Computed values

Crystal, System, Theory, Remark, Initial-state In 1s core-level binding energy shift relative to the In average in the defect-free film [eV], Initial-state ΔBE(In 1s) vs. the same atom without the defect [eV]
amorphous indium zinc oxide with an atomic In:Zn ratio of 5:1, "In atom (bonded to 5 O; 3.83 Å from the defect) at an O vacancy (charge +2; the missing O was bonded to 4 In; nearest metals In at 2.1 Å, In at 2.4 Å, In at 2.6 Å, In at 3.1 Å and In at 3.1 Å)", r2SCAN, "not checked against measurements; a learned potential made the glass; without the cell's charged background, about 0.2 eV higher per unit of positive charge; with the core hole its sign may differ", 0.28, 0.08
amorphous oxide with a metal composition of In:Ga:Zn = 2:3:1, "In atom (bonded to 5 O; to 6 O without the defect; 2.52 Å from the defect) at an O vacancy holding one H (charge +1; as H on metal; the missing O was bonded to 1 In and 2 Ga; nearest metals Ga at 1.6 Å, In at 2.5 Å, Ga at 2.8 Å, Ga at 2.8 Å and In at 3.2 Å)", r2SCAN, "not checked against measurements; a learned potential made the glass; includes a lasting rearrangement of the glass; without the cell's charged background, about 0.2 eV higher per unit of positive charge; with the core hole its sign may differ", 0.37, 0.23
amorphous oxide with a metal composition of In:Ga:Zn = 3:2:1, "In atom (bonded to 6 O; to 5 O without the defect; 3.08 Å from the defect) at interstitial H (charge -1; as a hydroxyl; nearest metals Zn at 2.2 Å, Zn at 2.4 Å, Zn at 2.5 Å, In at 3.0 Å and In at 3.1 Å)", r2SCAN, "not checked against measurements; a learned potential made the glass; the structure isn't a minimum in HSE06; it may ionize in a larger cell; metals trap two of the electrons, and in HSE06 such forms are almost never as stable as charge +1; without the cell's charged background, about 0.2 eV higher per unit of positive charge; with the core hole its sign may differ", -0.13, -0.08
amorphous In2O3, "In atom (bonded to 5 O; 3.17 Å from the defect) at interstitial H (charge -1; as a hydroxyl; nearest metals In at 2.5 Å, In at 2.7 Å, In at 2.9 Å, In at 2.9 Å and In at 3.1 Å)", r2SCAN, "not checked against measurements; a learned potential made the glass; the structure isn't a minimum in HSE06; it may ionize in a larger cell; metals trap two of the electrons, and in HSE06 such forms are almost never as stable as charge +1; without the cell's charged background, about 0.2 eV higher per unit of positive charge; with the core hole its sign may differ", -0.15, 0.03
amorphous In-Zn oxide (In:Zn = 2:1), "In atom (bonded to 6 O; 3.74 Å from the defect) at an O vacancy (charge +2; the missing O was bonded to 3 In and 1 Zn; nearest metals Zn at 2.0 Å, In at 2.4 Å, In at 2.5 Å, In at 2.6 Å and In at 3.3 Å)", r2SCAN, "not checked against measurements; a learned potential made the glass; without the cell's charged background, about 0.2 eV higher per unit of positive charge; with the core hole its sign may differ", 0.16, 0.24